Computed values

Task: estimate the WC result for La2AgAuSn4 (Amm2) (on the lattice of La2AgAuGa4).
Answer: mean density of states in a window of roughly ±0.2 eV centred on E_F 0.439 states/eV per atom

Task: estimate the PBEsol+SOC result for W3Pt2 (P63/mmc).
Answer: mean density of states in a window of roughly ±0.2 eV centred on E_F 1.092 states/eV per atom

Task: estimate the r2SCAN result for WN2 (R-3m).
Answer: mean density of states in a window of roughly ±0.2 eV centred on E_F 0.319 states/eV per atom, Fermi velocity averaged over the Fermi surface 5.293 10⁵ m/s, polycrystalline shear modulus in the Voigt-Reuss-Hill approximation 65.38 GPa, polycrystalline Young's modulus (Hill) 184.3 GPa, elastic stiffness c11 417.9 GPa and elastic stiffness c12 297.9 GPa

Q: What does PBEsol give for TiVFeCo (F-43m) (+1.6% biaxial strain in the (001) plane, other dimensions held)?
A: The mean density of states in a window of roughly ±0.2 eV centred on E_F is 0.971 states/eV per atom, the Fermi velocity averaged over the Fermi surface is 2.277 10⁵ m/s, the spin polarisation in the vicinity of the Fermi level is 60.48 %, the highest spin magnetic moment among all atomic sites is 1.066 μB, the ΔE vs. the undeformed cell is 7.631 meV per atom and the average in-plane stress (σ_xx + σ_yy)/2 (tensile > 0) is 7.064 GPa.

Q: What does HSE06 give for monoclinic AlIn3N3As (Pm, #6)?
A: The mean density of states in a window of roughly ±0.2 eV centred on E_F is 0.056 states/eV per atom.

Task: estimate the PBEsol result for tetragonal Ti4NbCo5 (P4/mmm, #123) (under an applied pressure of 12 GPa) (remark: doubtful).
Answer: mean density of states in a window of roughly ±0.2 eV centred on E_F 1.001 states/eV per atom and highest spin magnetic moment among all atomic sites 0.612 μB

Q: What does r2SCAN+rVV10+SOC give for orthorhombic La3Cd4 (Immm, #71) (constrained to the La3Ga4 lattice)?
A: The mean density of states in a window of roughly ±0.2 eV centred on E_F is 1.334 states/eV per atom.

Task: estimate the LDA result for TiAg (Pm-3m) (on the lattice of TiCo).
Answer: mean density of states in a window of roughly ±0.2 eV centred on E_F 1.501 states/eV per atom and Fermi velocity averaged over the Fermi surface 2.912 10⁵ m/s

Task: estimate the vdW-DF3-opt2 result for Zr2CrAg (P4/mmm).
Answer: mean density of states in a window of roughly ±0.2 eV centred on E_F 1.049 states/eV per atom and Fermi velocity averaged over the Fermi surface 2.964 10⁵ m/s

Q: What does PBEsol give for Zr2N2Te (P63/mmc)?
A: The mean density of states in a window of roughly ±0.2 eV centred on E_F is 0.120 states/eV per atom.

Task: estimate the BLYP result for hexagonal YPd2Al (P6_3/mmc, #194) (+2% (0001) biaxial strain, out-of-plane dimension fixed).
Answer: mean density of states in a window of roughly ±0.2 eV centred on E_F 0.588 states/eV per atom, ΔE vs. the undeformed cell 10.34 meV per atom and average in-plane stress (σ_xx + σ_yy)/2 (tensile > 0) 4.016 GPa

Q: What does N12 give for orthorhombic Fe2PtPd (Pmmm, #47)?
A: The mean density of states in a window of roughly ±0.2 eV centred on E_F is 0.643 states/eV per atom, the Fermi velocity averaged over the Fermi surface is 4.291 10⁵ m/s, the spin polarisation in the vicinity of the Fermi level is -50.60 % and the highest spin magnetic moment among all atomic sites is 2.770 μB.

Q: What does MN15-L give for cubic CaPt4Ag (F-43m, #216) (remark: doubtful)?
A: The mean density of states in a window of roughly ±0.2 eV centred on E_F is 0.485 states/eV per atom.

Q: What does OFR2 give for ZrRhGa (P-6m2)?
A: The mean density of states in a window of roughly ±0.2 eV centred on E_F is 0.698 states/eV per atom, the Fermi velocity averaged over the Fermi surface is 4.588 10⁵ m/s and the energy relative to the P-62m phase is 99.99 meV per atom.

Q: What does WC give for cubic TaCoCu4 (F-43m, #216)?
A: The mean density of states in a window of roughly ±0.2 eV centred on E_F is 0.400 states/eV per atom.

Task: estimate the LDA result for trigonal SnMoS2Se2 (P-3m1, #164).
Answer: mean density of states in a window of roughly ±0.2 eV centred on E_F 0.284 states/eV per atom